Task: estimate the r²SCAN result for trigonal Al3Cu2 (P-3m1, #164) (remark: not checked against measurements).
Answer: bulk ballistic conductance per unit area along [1-100] at room temperature 0.558 ×10¹⁵ S/m²

Task: estimate the PBEsol + non-self-consistent spin-orbit coupling on rescaled r2SCAN geometries result for trigonal Al3Pt2 (P-3m1, #164) (remark: not checked against measurements).
Answer: bulk ballistic conductance per unit area along [11-20] at room temperature 0.478 ×10¹⁵ S/m²

Task: estimate the r²SCAN result for tetragonal ditantalum silicide (I4/mcm, #140) (remark: not checked against measurements).
Answer: bulk ballistic conductance per unit area along [010] at room temperature 0.412 ×10¹⁵ S/m²

Q: What does PBEsol + non-self-consistent spin-orbit coupling on rescaled r2SCAN geometries give for cubic platinum dialuminide (Fm-3m, #225) (remark: not checked against measurements)?
A: The bulk ballistic conductance per unit area along [1-10] at room temperature is 0.857 ×10¹⁵ S/m².

Task: estimate the PBEsol + non-self-consistent spin-orbit coupling on rescaled r2SCAN geometries result for Al3Zr (I4/mmm) (D023 structure) (remark: not checked against measurements).
Answer: bulk ballistic conductance per unit area along [010] at room temperature 0.441 ×10¹⁵ S/m²

Q: What does PBEsol give for cubic nickel (Fm-3m, #225) (remark: not checked against measurements)?
A: The bulk ballistic conductance per unit area along [011] at room temperature is 1.90 ×10¹⁵ S/m².

Task: estimate the PBEsol + non-self-consistent spin-orbit coupling on rescaled r2SCAN geometries result for tetragonal Al3Os2 (I4/mmm, #139) (remark: not checked against measurements).
Answer: bulk ballistic conductance per unit area along [010] at room temperature 0.565 ×10¹⁵ S/m²

Task: estimate the PBEsol + non-self-consistent spin-orbit coupling on rescaled r2SCAN geometries result for cubic AlMo3 (Pm-3n, #223) (remark: not checked against measurements).
Answer: bulk ballistic conductance per unit area along [110] at room temperature 0.482 ×10¹⁵ S/m²

Q: What does PBEsol + non-self-consistent spin-orbit coupling on rescaled r2SCAN geometries give for tetragonal HfAl3 (I4/mmm, #139) (TiAl3 prototype, Pearson symbol tI8) (remark: not checked against measurements)?
A: The bulk ballistic conductance per unit area along [001] at room temperature is 0.471 ×10¹⁵ S/m².

Task: estimate the RPBE on rescaled r2SCAN geometries result for cubic AlSc (Pm-3m, #221) (remark: not checked against measurements).
Answer: bulk ballistic conductance per unit area along [011] at room temperature 0.388 ×10¹⁵ S/m²

Task: estimate the PBEsol + non-self-consistent spin-orbit coupling on rescaled r2SCAN geometries result for cubic purple plague (Fm-3m, #225) (remark: not checked against measurements).
Answer: bulk ballistic conductance per unit area along [001] at room temperature 0.661 ×10¹⁵ S/m²